Computed values

rMGGAC run on In2Au3PdCa2 (P3m1, no. 156), 4 GPa (remark: doubtful: the run may have ended in a false, metastable or unconverged electronic or spin state) finished: density of states N(E) averaged over approximately EF ± 0.2 eV = 0.461 states/eV per atom